Computed values

[DFT (PBEsol)] YNiIn (space group P-62m), +3% biaxial strain in the (10-10) plane (remark: doubtful): energy relative to the unstrained structure = 13.39 meV atom⁻¹
[SevenNet-l3i5+D3(BJ) (machine-learned potential)] Cu₂ZnGeS₂Te₂ (space group C2, monoclinic), under biaxial strain of +2.4% in the (001) plane, other dimensions fixed: energy relative to the unstrained structure = 11.09 meV atom⁻¹, average in-plane stress (σ_xx + σ_yy)/2 (tensile > 0) = 3.162 GPa
[CHGNet 0.3.0 (machine-learned potential)] lead tin telluride Pb₃SnTe₄ (space group C2/m, monoclinic), ε_biax = +0.5% in the (001) plane: energy relative to the unstrained structure = 0.144 meV atom⁻¹, average in-plane stress (σ_xx + σ_yy)/2 (tensile > 0) = 0.114 GPa
[HSE12s] SrPd₂AsP₃ (space group Imm2, orthorhombic), ε_biax = -1.6% in the (010) plane: energy relative to the unstrained structure = 6.982 meV atom⁻¹, average in-plane stress (σ_xx + σ_yy)/2 (tensile > 0) = -3.590 GPa
[r2SCAN meta-GGA] strontium magnesium zinc fluoride SrMgZnF₆ (space group P312, trigonal), ε_biax = -1% in the (0001) plane: energy relative to the unstrained structure = 1.197 meV atom⁻¹, average in-plane stress (σ_xx + σ_yy)/2 (tensile > 0) = -1.094 GPa
[r2SCAN meta-GGA] geikielite (magnesium titanate) (space group R3̄, rhombohedral), -1.5% uniaxial strain parallel to [0001]: energy relative to the unstrained structure = 1.960 meV atom⁻¹, longitudinal stress in uniaxial tension (+) or compression (−) = -3.777 GPa
[PET-OMat-S (machine-learned potential)] intermetallic ZnNi₅ (space group Cmmm, orthorhombic), +1.5% uniaxial strain parallel to [100]: energy relative to the unstrained structure = 1.028 meV atom⁻¹, longitudinal stress in uniaxial tension (+) or compression (−) = 2.014 GPa
[rev-vdW-DF2] Ga8TeSe4S3 (space group P3m1), -2.4% biaxial strain in the (0001) plane: energy relative to the unstrained structure = 10.82 meV atom⁻¹, average in-plane stress (σ_xx + σ_yy)/2 (tensile > 0) = -2.963 GPa
[r2SCAN+D3(BJ)] Os3O6Br5Cl (space group Fmm2), +2% uniaxial strain along [100] (remark: doubtful): energy relative to the unstrained structure = 3.144 meV atom⁻¹
[r2SCAN+D4] Ga₃Al₃P₄N₂ (space group P3m1, trigonal), ε_biax = -3.6% in the (112̄0) plane: energy relative to the unstrained structure = 34.17 meV atom⁻¹, average in-plane stress (σ_xx + σ_yy)/2 (tensile > 0) = -9.333 GPa
[PET-MAD-S 1.6 (machine-learned potential)] LaZn₂GeC (space group Cmcm, orthorhombic), ε_biax = -0.8% in the (001) plane: energy relative to the unstrained structure = 0.956 meV atom⁻¹, average in-plane stress (σ_xx + σ_yy)/2 (tensile > 0) = -1.101 GPa
[PET-OMat-S (machine-learned potential)] SrCo2O3 (space group Cmmm), +2.25% shear strain between [001] and [010]: energy relative to the unstrained structure = 0.978 meV atom⁻¹, shear stress = 0.783 GPa
[PET-MAD-S 1.6 (machine-learned potential)] Cu₂ZnSnS₃Se (space group Cc, monoclinic), ε_biax = +2% in the (001) plane: energy relative to the unstrained structure = 5.211 meV atom⁻¹, average in-plane stress (σ_xx + σ_yy)/2 (tensile > 0) = 2.045 GPa
[DFT (PBEsol)] Ga₄SiC₄ (space group P6₃mc, hexagonal), ε_biax = +0.75% in the (0001) plane (remark: doubtful: two programs disagree under PBEsol): energy relative to the unstrained structure = 1.788 meV atom⁻¹
[PET-OMAD-S (machine-learned potential)] Ga₂Al₂B₃As₇ (space group R3m, rhombohedral), ε_biax = +3% in the (0001) plane: energy relative to the unstrained structure = 17.41 meV atom⁻¹, average in-plane stress (σ_xx + σ_yy)/2 (tensile > 0) = 4.786 GPa
[SevenNet-l3i5 (machine-learned potential)] SrTaNO₂ (space group Ima2, orthorhombic), under biaxial strain of -4.5% in the (001) plane, other dimensions fixed: energy relative to the unstrained structure = 83.78 meV atom⁻¹, average in-plane stress (σ_xx + σ_yy)/2 (tensile > 0) = -24.62 GPa
[PET-MAD-S 1.6 (machine-learned potential)] scandium indium nitride Sc₅InN₆ (space group P4/mmm, tetragonal), ε_biax = -3% in the (001) plane: energy relative to the unstrained structure = 31.25 meV atom⁻¹, average in-plane stress (σ_xx + σ_yy)/2 (tensile > 0) = -15.73 GPa
[rigid-ion Morse (force field)] calcium zinc oxide Ca₄ZnO₅ (space group I4, tetragonal), ε_biax = +1% in the (001) plane: energy relative to the unstrained structure = 2.267 meV atom⁻¹, average in-plane stress (σ_xx + σ_yy)/2 (tensile > 0) = 2.758 GPa
[r2SCAN meta-GGA] intermetallic MnNi₅ (space group P6̄2m, hexagonal), ε_biax = -1.5% in the (0001) plane (remark: doubtful): energy relative to the unstrained structure = 6.372 meV atom⁻¹, average in-plane stress (σ_xx + σ_yy)/2 (tensile > 0) = -6.473 GPa
[r2SCAN meta-GGA] lanthanum yttrium scandium oxide La₂YScO₆ (space group P2₁/c, monoclinic), ε_biax = +0.8% in the (001) plane: energy relative to the unstrained structure = 1.438 meV atom⁻¹, average in-plane stress (σ_xx + σ_yy)/2 (tensile > 0) = 2.200 GPa
[PET-MAD-S 1.6 (machine-learned potential)] A-type lanthana, under +3.6% shear between [112̄0] and [11̄00]: energy relative to the unstrained structure = 2.325 meV atom⁻¹, shear stress = 1.268 GPa
[PET-OMat-S+D3(BJ) (machine-learned potential)] C₃H₆N₈ (space group P1̄, triclinic), ε_biax = -1% in the (001) plane: energy relative to the unstrained structure = 0.284 meV atom⁻¹, average in-plane stress (σ_xx + σ_yy)/2 (tensile > 0) = -0.554 GPa
[r2SCAN meta-GGA] intermetallic BaRh₃Zn₂ (space group P6/mmm, hexagonal), ε_biax = -1.2% in the (0001) plane: energy relative to the unstrained structure = 3.339 meV atom⁻¹, average in-plane stress (σ_xx + σ_yy)/2 (tensile > 0) = -2.474 GPa
[rev-vdW-DF2] ReMoVSe5Te (space group Cm), +1.8% shear strain between [010] and [100]: energy relative to the unstrained structure = 0.568 meV atom⁻¹, shear stress = 0.482 GPa
[MACE-MPA-0 (machine-learned potential)] intermetallic Cu₇Ag (space group P6̄m2, hexagonal), ε_biax = +0.75% in the (101̄0) plane: energy relative to the unstrained structure = 0.800 meV atom⁻¹, average in-plane stress (σ_xx + σ_yy)/2 (tensile > 0) = 1.319 GPa
[PET-OMat-S (machine-learned potential)] zirconium tungsten nitride Zr₂W₂N₃ (space group C2/m, monoclinic), -1.6% uniaxial strain parallel to [100]: energy relative to the unstrained structure = 2.876 meV atom⁻¹, longitudinal stress in uniaxial tension (+) or compression (−) = -4.642 GPa
[MACE-MPA-0 (machine-learned potential)] MgNiGaO4 (space group Imma), +1% biaxial strain in the (100) plane: energy relative to the unstrained structure = 1.887 meV atom⁻¹, average in-plane stress (σ_xx + σ_yy)/2 (tensile > 0) = 2.907 GPa
[DFT (PBEsol)] Pd₂TeSeS₂ (space group P1, triclinic), ε_biax = +0.5% in the (001) plane: energy relative to the unstrained structure = 0.473 meV atom⁻¹, average in-plane stress (σ_xx + σ_yy)/2 (tensile > 0) = 0.727 GPa
[MACE-MPA-0 (machine-learned potential)] lanthanum copper nitride La₂CuN₃ (space group Immm, orthorhombic), ε_biax = +1.2% in the (100) plane: energy relative to the unstrained structure = 3.741 meV atom⁻¹, average in-plane stress (σ_xx + σ_yy)/2 (tensile > 0) = 3.261 GPa
[CHGNet 0.3.0 (machine-learned potential)] tungsten(VI) oxide (WO₃) (space group P4̄2₁m, tetragonal), under +4.5% shear between [110] and [001]: energy relative to the unstrained structure = 4.292 meV atom⁻¹, shear stress = 2.084 GPa
[r2SCAN+D3(BJ)] TiPt₂S₅Se (space group P3m1, trigonal), ε_biax = -1% in the (0001) plane: energy relative to the unstrained structure = 2.562 meV atom⁻¹, average in-plane stress (σ_xx + σ_yy)/2 (tensile > 0) = -1.976 GPa
[MEAM (force field)] rock-salt titanium carbide (space group Fm3̄m, cubic), +0.5% uniaxial strain parallel to [110]: energy relative to the unstrained structure = 0.298 meV atom⁻¹, longitudinal stress in uniaxial tension (+) or compression (−) = 1.761 GPa